DFT results

| Crystal | Space group | System | lab value | Theory | Remark | E_vac − E_CBM [eV] |
|---|---|---|---|---|---|---|
| CuIn5S8 | F-43m | (100) surface, ending in half a plane of Cu over 2 S, from the bulk band edges | - | DFT-HSE06 | - | 5.06 |
| Ga₂MnO₄(110) surface | Fd3̄m, no. 227 | half a plane of Ga termination above O, from the bulk band edges | - | DFT-HSE06 | - | 3.41 |
| Cr₂NiSe₄(100) surface | C2/m, no. 12 | half a plane of Ni termination above Se, from the bulk band edges | - | DFT-r2SCAN | - | 4.79 |
| SrMnO₄B(101) surface | Pnma, no. 62 | O (out of SrO₃) termination above B, SrO₂ (out of SrO₃) and Sr, from the bulk band edges | - | DFT-HSE06 | - | 1.83 |
| CaP₄(001) surface | P2₁/c, no. 14 | P termination above P and P, from the bulk band edges | - | DFT-r2SCAN | - | 4.63 |
| AlGa₃N₄(110) surface | P4̄3m, no. 215 | Ga₂N₂ termination above GaAlN₂, from the bulk band edges | - | DFT-r2SCAN | - | 3.46 |
| NaCl-type NaH(100) surface | - | NaH termination above NaH, from the bulk band edges | - | DFT-HSE06 | - | 0.15 |
| BaSn3O4 | P-62c | (21-30) surface, ending in Sn over Sn, 2 O (out of Sn2O2), BaO (out of BaSnO), BaO, Sn, Sn, SnO2 (out of Sn2O2) and 2 O, from the bulk band edges | - | DFT-HSE06 | - | 2.54 |
| Ba₃P₂(110) surface | I4̄2d, no. 122 | half a plane of P termination above Ba, from the bulk band edges | - | r2SCAN+rVV10 | - | 2.72 |
| TmO₂H₂Cl(001) surface | P2₁/m, no. 11 | Cl termination above H, from the bulk band edges | - | DFT-HSE06 | 4f levels left out | 2.01 |
| Ca₄P₂Te(110) surface | I4̄2d, no. 122 | half a plane of Ca termination above P, Ca, Te, Ca, P, 2 Ca and P, from the bulk band edges | - | DFT-HSE06 | - | 0.96 |
| BiInPd₂Ti₂(101) surface | I4̄2d, no. 122 | Pd termination above TiBi, Pd and TiIn, from the bulk band edges | - | DFT-r2SCAN | - | 3.78 |
| AuRb(211) surface | Pm3̄m, no. 221 | AuRb termination above AuRb, from the bulk band edges | - | DFT-HSE06 | - | 2.63 |
| Nb₂Cs₃Br₉(101̄1) surface | P6₃/mmc, no. 194 | Br termination above Cs, from the bulk band edges | - | r2SCAN+rVV10 | - | 3.73 |
| WO₃(112̄6) surface | R3̄c, no. 167 | half a plane of O termination above half a plane of W, half a plane of O and O, from the bulk band edges | WO3 (P21/c): electron affinity = 6.4 eV | DFT-HSE06 | - | 7.03 |
| CuBaF₄(010) surface | Cmc2₁, no. 36 | F termination above F and Ba, from the bulk band edges | - | DFT-HSE06 | - | 3.62 |
| Lu2Si2O7 | P43212 | (001) surface, ending in half a plane of Lu2Si2O2 over O, O, O, O, O, Lu2Si2O2, O, O, O, O, O, Lu2Si2O2, O, O, O, O, O and Lu2Si2O2, from the bulk band edges | - | DFT-HSE06 | - | 0.30 |
| weberite-type TaLa₃O₇(011) surface | Cmcm, no. 63 | O termination above 2 O, from the bulk band edges | - | DFT-HSE06 | - | 1.39 |
| SnMgCu₂Te₄(110) surface | I4̄2m, no. 121 | MgSnTe₂ termination above Cu₂Te₂, from the bulk band edges | - | r2SCAN+rVV10 | - | 4.71 |
| SnLa₂S₅(010) surface | Pbam, no. 55 | half a plane of SnS termination above S, from the bulk band edges | - | DFT-r2SCAN | - | 4.96 |
| BaTiV2O8 | P-3m1 | (0001) surface, ending in half a plane of Ba over O, from the bulk band edges | - | DFT-HSE06 | - | 2.58 |
| NiAs-type MgTe | P63/mmc | (11-24) surface, ending in MgTe over MgTe, from the bulk band edges | - | r2SCAN+rVV10 | - | 3.66 |
| Fe₂Sr₂OSe₂F₂(103) surface | I4/mmm, no. 139 | half a plane of FeO termination above Se, from the bulk band edges | - | DFT-HSE06 | - | 2.28 |
| Sn₂KBr₅(101) surface | I4/mcm, no. 140 | half a plane of Br termination above Br and Sn, from the bulk band edges | - | r2SCAN+rVV10 | - | 3.87 |
| double perovskite OsLa₂NaO₆(010) surface | - | O termination above O and La, from the bulk band edges | - | DFT-HSE06 | - | 3.10 |
| Ba₃RhC₃N₃(101̄0) surface | P6₃/m, no. 176 | N termination above Ba, from the bulk band edges | - | DFT-HSE06 | - | 1.03 |
| LaH₆P₃O₆(010) surface | P1̄, no. 2 | HO termination above H, from the bulk band edges | - | DFT-HSE06 | - | 0.31 |
| CuCsS₄(010) surface | P2₁2₁2₁, no. 19 | S termination above S (out of CsS), Cs (out of CsS) and CuS, from the bulk band edges | - | DFT-HSE06 | - | 2.78 |
| SnSO4 | Pnma | (101) surface, ending in half a plane of Sn over 2 O, from the bulk band edges | - | DFT-HSE06 | - | 1.83 |
| NZP-type CaTi₄P₆O₂₄(101̄4) surface | - | O termination above Ti₂O₃, O and PO, from the bulk band edges | - | DFT-HSE06 | - | 4.06 |
| C₈H₈Br₂CoN₂S₂(010) surface | C2/c, no. 15 | 2 Br termination above 4 H, from the bulk band edges | - | r2SCAN+rVV10 | - | 4.52 |
| ErTlS₂(101̄4) surface | R3̄m, no. 166 | S termination above TlEr, from the bulk band edges | - | r2SCAN+rVV10 | 4f levels left out | 2.78 |